First-principles data

1. process e⁻ + MoOCl(NH₂) → MoOCl⁻ + NH₂ (DEA, gas phase): ωB97M-V//ωB97X-D3(BJ) (remark: not checked against measurements; a ground state's spin is unsure) thermochemical onset at 0 K 2.20 eV
2. gaseous Ru(PF3)3: ωB97M(2)//PBE0-D3(BJ) (remark: a ground state's spin is unsure) E(S = 1) − E(S = 0) 22.5 kJ mol⁻¹
3. PtSi growth on Si-terminated PtSi(011) (unit cell with b < a < c) by thermal ALD with sequential pulses of Pt(acac)2 and SiH₃N(CH₃)₂, doses: 10 Pa for 2 s then 100 Pa for 10 s, with 5 s purges, acac: acetylacetonate: a mean-field microkinetic model on optB88-vdW//rev-vdW-DF2 (worse than guessing on published processes) (remark: this model missed its lab check; the model has no sink for the precursor's carbon, so any that stays limits growth; saturation is unsure, as dense layers rebuild the surface; no growth of PtSi, with solid SiO2 favoured; that may be false, as this functional puts deposition too far uphill) net per-cycle Pt growth at 200 °C 0.00 atoms/nm², net per-cycle Si growth at 200 °C 0.00 atoms/nm², net per-cycle Pt growth at 400 °C 0.00 atoms/nm², net per-cycle Si growth at 400 °C 0.00 atoms/nm²
4. low-density non-crystalline InGaZnO₄ (mass density 5.24 g/cm³), 13 O atoms (those within 4 Å of the defect) at interstitial H (charge -1; as H on metal; nearest metals In at 1.8 Å, Zn at 2.7 Å, Zn at 2.7 Å, Ga at 2.9 Å and Ga at 3.3 Å): r²SCAN (remark: not checked against measurements; a learned potential made the glass; usually not the lowest form at this charge; without the cell's charged background, about 0.2 eV higher per unit of positive charge) mean initial-state O 1s core-level shift (CLS) in binding energy vs. the same atoms without the defect -0.22 eV